Q: What does r2SCAN give for the Zn$_{2}$Ca(101) surface in Imma (outermost layer Ca, subsurface 2 Zn)?
A: The work function is 2.52 eV.

Task: estimate the r2SCAN with HSE06 band edges result for a Br atom occupying an O lattice site in anatase TiO$_{2}$ (growth conditions most conducive to defect formation) (remark: further charges may be stable).
Answer: energy of formation for net charge 0 with the electron chemical potential at the VBM 3.03 eV

Task: estimate the r2SCAN with HSE06 band edges result for a Tb atom occupying a Zn lattice site in Sn$_{2}$Zn$_{2}$As$_{3}$N in C2 (Δμ from equilibrium with the host's decomposition products).
Answer: energy of formation for net charge +1 with the electron chemical potential at the VBM 1.58 eV and energy of formation for net charge 0 with the electron chemical potential at the VBM 1.85 eV

Q: What does r2SCAN give for the Ir$_{4}$Sc$_{5}$Si$_{10}$(100) surface in P4/mbm (outermost layer Si, subsurface Ir and ScSi$_{2}$ and, on the other side, outermost layer Sc, subsurface Si)?
A: The surface energy averaged over both terminations is 1.74 J/m2 and the tensile surface stress averaged over both faces and all in-plane directions is 1.5 N/m.

Task: estimate the r2SCAN+rVV10 result for the HgCs$_{3}$Cl$_{5}$(001) surface in Pnma (outermost layer Cl, subsurface Cl and 2 Cs).
Answer: outward relaxation of surface Cl atoms relative to the slab center -0.07 Å

Task: estimate the r2SCAN result for the (100) surface of Ti2MnGa in P4/mmm (ending in 2 Ti over MnGa and, on the other side, ending in MnGa over 2 Ti).
Answer: surface energy averaged over both terminations 2.62 J/m2 and tensile surface stress averaged over both faces and all in-plane directions 1.7 N/m

Q: What does r2SCAN give for the layered hexagonal MoMgN$_{2}$(10$\bar{1}$1) surface (outermost layer Mg, subsurface Mo)?
A: The work function is 3.66 eV.

Q: What does r2SCAN+rVV10 with HSE06 band edges give for a Cr atom occupying a Mg lattice site in CdHgMg$_{2}$Se$_{4}$ in I$\bar{4}$2m?
A: The N$_{unpaired}$ (q = +2) is 2, the N$_{unpaired}$ (q = +1) is 3 and the N$_{unpaired}$ (q = 0) is 4.